Computed values

According to RPBE//r²SCAN+rVV10, a neutral O atom on N's site in GaN(000-1)-(2×2)-Ga_ad, clean surface (1.05 nm² slab cell) (remark: r2SCAN+rVV10 missed its lab check; the polar slab has an unscreened field; the reference has a trapped carrier, so it depends on that one's depth) has a segregation energy from the fifth atomic layer to the top atomic layer (a threefold site) (negative if favourable) of -1.11 eV.
According to rev-vdW-DF2//r²SCAN+rVV10, Mo(CO)6 adsorbed on a full inhibitor layer of acetic acid (bound by AcOH + OH* → C2H3O2* + H2O; 5.4 per nm²), less one molecule per cell, on amorphous Al2O3 with 7.2 OH per 100 Å² of surface (lateral cell area: 1.11 nm²) (remark: not checked against measurements; one patch of a glass that a learned potential made; the reference layer relaxed to a lower form; the slab has a lower form) has an E_ads of the molecule (negative = bound) of -0.56 eV.
At the transition-state theory on r²SCAN+rVV10 level, H2O adsorbed on a full inhibitor layer of trimethoxy(propyl)silane (bound by Si(nPr)(OMe)3 → SiC5H13O2* + CH2O* + ½ H2; 2.0 per nm²) on clean (110) facet of Mo (10 Pa gas pressure, 1.54 nm² cell) (remark: this method missed its lab check on layers' densities and losses) shows a log10 θ_mol,eq (fractional, non-reactive) at 250 °C of -6.9.
At the rev-vdW-DF2 level, CH3CCH adspecies on the Si termination of Mo3Si(110) shows a d(C_ads–Mo_surf), shortest of 2.15 Å, a d(C_ads–Si_surf), shortest of 1.88 Å, a d_max(C-H) within the adsorbate of 1.11 Å and a largest C-C bond length inside the adsorbate of 1.51 Å.
At the HSE06 on r²SCAN geometries level, an O atom (bonded to 2 In, 1 Ga and 1 Zn; 3.01 Å from the defect) at an O vacancy holding one H (charge -1; as H on metal; the missing O was bonded to 3 In and 1 Ga; nearest metals In at 2.1 Å, In at 2.3 Å, Ga at 2.4 Å, In at 2.6 Å and Ga at 3.7 Å) in glassy InGaZnO4 (remark: such values missed their lab check; a learned potential made the glass; metals trap two of the electrons, and in HSE06 such forms are almost never as stable as charge +1) shows a NQCC C_Q for ¹⁷O of -1.52 MHz.
At the transition-state theory on rev-vdW-DF2//r²SCAN+rVV10 level, the reaction O-[C6H15Si]* + Ru(EtCp)2 → O-Ru(EtCp)* + [C6H15Si]EtCp (Ru(EtCp)2 = bis(ethylcyclopentadienyl)ruthenium) at a full inhibitor layer of butyl(dimethylamino)dimethylsilane (bound by SiMe2(nBu)(NMe2) + H* → SiC6H15* + C2H7N; 2.1 per nm²), less one molecule per cell, on amorphous SiO2 with 4.1 OH per nm² (1.45 nm² cell, gas at 10 Pa) (remark: not checked against measurements; a higher saddle may lie on the way; from a constrained structure, not a true saddle; one patch of a glass that a learned potential made; the slab has a lower form; with estimated vibrations) shows a base-10 logarithm of the unimolecular rate constant from the adsorbed state in s⁻¹ at 250 °C of -26.7.
At the ωB97X-D3(BJ) level, gaseous TeOF3⁺ (triplet, cation of: trifluorooxotellurium) (remark: a ground state's spin is unsure) shows a zero point energy (ZPE) of 0.211 eV, a lowest harmonic frequency of 96 cm^-1 and a maximum harmonic wavenumber ν̃_max of 766 cm^-1.
According to ωB97M-V//ωB97X-D3(BJ), dissociative electron capture by gaseous CHCl3 to give CCl3 + H⁻ (remark: not checked against measurements) has a thermodynamic threshold energy at 0 K of 3.18 eV.
At the scalar-relativistic r²SCAN level, a two-atom system of uncharged Br and Mo in free space (lowest unrestricted SCF solution located) shows a total spin squared ⟨S²⟩ at an interatomic distance of 0.7 Å of 0.76, a total spin squared ⟨S²⟩ at an interatomic distance of 0.8 Å of 3.76, a total spin squared ⟨S²⟩ at an interatomic distance of 0.9 Å of 3.76, a total spin squared ⟨S²⟩ at an interatomic distance of 1 Å of 3.76, a total spin squared ⟨S²⟩ at an interatomic distance of 1.1 Å of 0.75 and a total spin squared ⟨S²⟩ at an interatomic distance of 1.2 Å of 0.75.
At the RPBE level, diffusion of the pair of substitutional O and a vacancy on N sites along the Σ3 (111)[1-10] symmetric tilt grain boundary in rock-salt TiN (remark: not checked against measurements) shows a segregation energy of the defect from the TiN lattice interior (negative = trapped at the boundary) of -0.16 eV.
At the r²SCAN+rVV10 level, free-standing HfO2(111) (rhombohedral R3 parent phase, thickness of 5 cation layers) (indexed on a 5.1 × 5.1 × 5.1 Å cell, in-plane lattice relaxed, with areas as cut, bare, faces named by its polarization as cut) (remark: not checked against measurements) shows a relative energy of the parent bulk polymorph, referenced to bulk monoclinic P21/c of 189.1 meV per cation.
At the r²SCAN+rVV10 level, a gain peak (mostly the N-H stretch of hydrogen-bonded NH bonded to two Si; the lower in wavenumber of 2 such) in the infrared difference spectrum (after less before, reacting groups only, field normal to the surface, 20 cm-1 line width) of the step N-H* + Si(nPr)Cl3 → N-Si(nPr)Cl2* + HCl on β-Si3N4(0001) (NH2: 6.0 nm⁻², NH: 6.0 nm⁻²) (lateral cell size 1.5 nm²) (remark: not checked against measurements; the product may have lower forms) shows an IR band strength gained per cell, quoted for a single line with the same peak height of 110 km/mol.
According to rev-vdW-DF2//r²SCAN+rVV10, the reaction O-H* + PCl3 → O-PCl2* + HCl on a-Si2N2O (NH2: 1.7 nm⁻², OH: 3.4 nm⁻², NH: 3.4 nm⁻²) (lateral cell area: 1.18 nm²) (remark: not checked against measurements; its edge-sharing tetrahedra may be unusually reactive; one patch of a glass that a learned potential made; the adsorbed by-product has given its proton to another atom; the slab has a lower form) has an energy of the adsorbed products relative to the separated reactants of -1.14 eV and a product desorption energy of 0.85 eV.
At the r²SCAN + T-matrix and Boltzmann transport level, the Ir_Ga defect in hexagonal GaN (charge state +2, free-carrier scattering neglected, defect concentration 1 × 10²⁰ cm⁻³, directionally averaged) (remark: this method missed its lab check on dopants that give free carriers; the defect's scattering is probably a little low) shows a 200 K lattice thermal conductivity of 117 W m⁻¹ K⁻¹, a 400 K lattice thermal conductivity of 69.0 W m⁻¹ K⁻¹ and a 600 K lattice thermal conductivity of 51.8 W m⁻¹ K⁻¹.
At the optB88-vdW//rev-vdW-DF2 level, Ru(C2H5)Cp(CO)2 adsorbed on Ru(0001) precovered with 1.9 (Cp) per nm² (simulation cell of 1.59 nm² in the surface plane) (remark: the same calculation in rev-vdW-DF2 missed its lab check on clean surfaces) shows a binding energy to the surface (negative if bound) of -2.70 eV and a change in E_ads with respect to the pristine surface (positive = less strongly bound) of -0.06 eV.
At the DFT-r2SCAN level, Cu (Fm-3m, No. 225) (constant hydrostatic P = 8 GPa, tension ∥ [100], other σ_ij relaxed, σ and ε referenced to the state under P alone) (remark: past the first instability in r2SCAN) shows a lowest normal-mode frequency of a small supercell at tensile strain ε = 10% (centre-of-mass translations omitted, negative for an unstable mode) of 2.30 THz, a lowest normal-mode frequency of a small supercell at tensile strain ε = 12.5% (centre-of-mass translations omitted, negative for an unstable mode) of 1.82 THz, a lowest normal-mode frequency of a small supercell at tensile strain ε = 20% (centre-of-mass translations omitted, negative for an unstable mode) of -1.15 THz and a lowest normal-mode frequency of a small supercell at tensile strain ε = 32.5% (centre-of-mass translations omitted, negative for an unstable mode) of -2.76 THz.
At the rev-vdW-DF2 level, the elementary step c-(C(CH)CCCHCH)* → CHCCHCHCC* on the silicon-terminated PtSi(011) surface (cell with b < a < c) shows a transition-state C–C bond length for the bond being broken of 1.91 Å, a magnitude of the imaginary frequency at the transition state in the rigid-slab approximation of 419 cm^-1, a net adsorbate charge at the transition state from Bader analysis of -1.57 e and a ZPE difference between transition state and initial state of -0.10 eV.
At the DFT-HSE06 level, (Mg, Ta)-codoped w-AlN with Mg on 33.3% and Ta on 16.7% of cation sites (fully relaxed, single Al24Mg16Ta8N48 SQS) (remark: this method missed its lab check) shows a computed band gap (counting any defect levels) of 2.74 eV.
According to optB88-vdW//rev-vdW-DF2, *SiH3SiHSiH3 → *SiH3SiH + *SiH3 on the Si-terminated (112) facet of tetragonal-phase MoSi2 (remark: not checked against measurements) has a reaction energy relative to isolated adsorbed species, without coadsorbate interactions of -0.41 eV.
According to RPBE//r²SCAN+rVV10, the etch step (*Si)2SiBr2 → the surface without it + SiBr2(g) (SiBr2 leaving; once the site has reacted with 1 HBr) on mono-Br-terminated Si(111), one Br per top-layer Si (lateral cell area of 1.15 nm²) (remark: not checked against measurements; includes the strain of a crowded layer; other bonds change too) has a reaction energy to the adsorbed products, before desorption of -1.06 eV.
According to ωB97M-V//ωB97X-D3(BJ), gaseous Ti(OEt)3 (name: triethoxotitanium) has a cation relaxation energy (E_relaxed − E_neutral geometry) of -0.37 eV.
At the PBEsol ΔSCF on r²SCAN+rVV10 geometries level, a surface O atom (bonded to Ge, and to Hf of the adsorbate; 0.1 Å above the adsorbate-free surface's top heavy atom) beside the adsorbed product of the step O-H* + HfCl4 → O-HfCl3* + HCl on dimerized Ge(100) (2×1) fully covered by OH/H pairs, one per dimer, with the OH groups in line along one side of the row (areal coverage of 0.78 per square nanometer) (remark: its lab check passed, but had no case like this; the product may have lower forms) shows an O 1s core-level binding energy (CLBE, from the surface's pre-adsorption vacuum level, aligned to one measured peak) of 535.21 eV.
At the HSE06 on r²SCAN+rVV10 geometries level, a polar o-phase (Pca21) ZrO2 (111) film with 3 layers of metal ions and vacuum on both sides (polar axis [001], F-substituted surfaces, 4 O per 46 Å² on each face exchanged for 2 F apiece) (remark: not checked against measurements; it may have no barrier to the lower form; only metastable) shows a vacuum level offset ΔE_vac (positive polar face minus negative polar face) of -0.58 eV and an ionization potential change ΔI compared with the bare slab (bulk valence band top to vacuum level, both faces averaged) of 2.41 eV.
According to r²SCAN + Boltzmann transport with a constant mean free path, RbCu4S3 (P4/mmm, No. 123) (r2SCAN lattice parameters and atomic positions) (remark: this method missed its lab check; so anisotropic that a polycrystal's value can lie far from the mean) has a Hall carrier concentration n_H at 295 K (from the magnitude of the mean R_H) of 0.639 ×10²² cm⁻³ and a carrier Hall mobility normalised to a mean free path of 1 nm at 295 K of 3.26 cm2/V·s.